First-principles data

At the r2SCAN meta-GGA level, MgCuVO<sub>4</sub> (Cmcm) shows a mean high-frequency relative permittivity of 5.436 and a long-wavelength refractive index n<sub>∞</sub> averaged over polarisation directions of 2.332.
According to r2SCAN meta-GGA, Ca<sub>2</sub>Ta<sub>2</sub>O<sub>7</sub> (C2/m) has a mean high-frequency relative permittivity of 3.204 and a long-wavelength refractive index n<sub>∞</sub> averaged over polarisation directions of 1.790.
According to r2SCAN meta-GGA, LaSF (P6<sub>3</sub>/mmc) has a mean high-frequency relative permittivity of 5.210, a long-wavelength refractive index n<sub>∞</sub> averaged over polarisation directions of 2.283 and a birefringence (n<sub>e</sub> − n<sub>o</sub>) of 0.050. In the lab, LaSF (P4/nmm) shows a refractive index of 2.06 (at 589 nm, middle principal value).
According to EV93, NaYIn<sub>2</sub>Cl<sub>6</sub> (R3) (keeping the NaScIn<sub>2</sub>Cl<sub>6</sub> lattice) has a mean high-frequency relative permittivity of 3.447, a long-wavelength refractive index n<sub>∞</sub> averaged over polarisation directions of 1.857 and a birefringence (n<sub>e</sub> − n<sub>o</sub>) of -0.030.
At the DFT-LDA level, C (Fd-3m) shows a mean high-frequency relative permittivity of 5.764, a long-wavelength refractive index n<sub>∞</sub> averaged over polarisation directions of 2.401 and a birefringence (n<sub>e</sub> − n<sub>o</sub>) of 0.000. When it is measured, the electronic permittivity is 5.7 (diamond) and the refractive index is 2.417 (diamond, white light). When C (graphite, P63/mmc) is measured, the size of the birefringence is 0.5 (single crystal).
According to DFT (PBEsol), ordered Rb<sub>0.5</sub>Na<sub>0.5</sub>Ag<sub>2</sub>AuS<sub>2</sub> (C2/m) has a mean high-frequency relative permittivity of 6.294 and a long-wavelength refractive index n<sub>∞</sub> averaged over polarisation directions of 2.509.
At the r2SCAN+D4 level, K<sub>3</sub>Ag<sub>3</sub>As<sub>2</sub> (R-3m) shows a mean high-frequency relative permittivity of 7.369 and a long-wavelength refractive index n<sub>∞</sub> averaged over polarisation directions of 2.715.
According to AM05, Mg<sub>2</sub>SiTe<sub>4</sub> (I-42m) has a mean high-frequency relative permittivity of 6.347 and a long-wavelength refractive index n<sub>∞</sub> averaged over polarisation directions of 2.519.
At the r2SCAN+D3(BJ)-ATM level, ordered Cs<sub>1.5</sub>K<sub>0.5</sub>AuP (Pm) (remark: doubtful) shows a mean high-frequency relative permittivity of 6.325 and a long-wavelength refractive index n<sub>∞</sub> averaged over polarisation directions of 2.515.
At the r2SCAN meta-GGA level, zinc-blende CdS (F-43m) shows a mean high-frequency relative permittivity of 5.496, a long-wavelength refractive index n<sub>∞</sub> averaged over polarisation directions of 2.344 and a birefringence (n<sub>e</sub> − n<sub>o</sub>) of 0.000. As measured, it has an electronic permittivity of 5.27 (zincblende) and a refractive index of 2.5 (hawleyite, at 589 nm). As measured, CdS (P63mc) has a size of the birefringence of 0.014 (single crystal, at 550 nm).
At the DFT (PBEsol) level, Cs<sub>2</sub>SrGe<sub>2</sub>Se<sub>2</sub>S<sub>2</sub> (C2/m) (remark: doubtful) shows a mean high-frequency relative permittivity of 7.043 and a long-wavelength refractive index n<sub>∞</sub> averaged over polarisation directions of 2.654.
According to r2SCAN meta-GGA, K<sub>2</sub>SCl<sub>4</sub>I<sub>2</sub> (I4/m) has a mean high-frequency relative permittivity of 4.253 and a long-wavelength refractive index n<sub>∞</sub> averaged over polarisation directions of 2.062.
According to r2SCAN meta-GGA, AgInSnO<sub>4</sub> (I-4) (remark: doubtful) has a mean high-frequency relative permittivity of 4.169 and a long-wavelength refractive index n<sub>∞</sub> averaged over polarisation directions of 2.042.
According to r2SCAN+D3(BJ)-ATM, CuAlS<sub>2</sub> (P-4m2) has a mean high-frequency relative permittivity of 5.945 and a long-wavelength refractive index n<sub>∞</sub> averaged over polarisation directions of 2.438. Measurements on CuAlS2 (chalcopyrite, I-42d) find a refractive index of 2.4.
According to r2SCAN meta-GGA, LiGaS<sub>2</sub> (I-42d) has a mean high-frequency relative permittivity of 4.569, a long-wavelength refractive index n<sub>∞</sub> averaged over polarisation directions of 2.138 and a birefringence (n<sub>e</sub> − n<sub>o</sub>) of 0.063.
According to r2SCAN meta-GGA, Ba2Sr4ZrO8 (I4/mmm) has a mean high-frequency relative permittivity of 3.492, a long-wavelength refractive index n<sub>∞</sub> averaged over polarisation directions of 1.869 and a birefringence (n<sub>e</sub> − n<sub>o</sub>) of -0.001.